Simulation summary

Calculations on the yttrium osmium bromide Y₇OsBr₁₂ (R3̄) with r2SCAN+rVV10 yield a magnetisation μ_0M of 0.019 T and a spin polarization at the Fermi level of -98 %.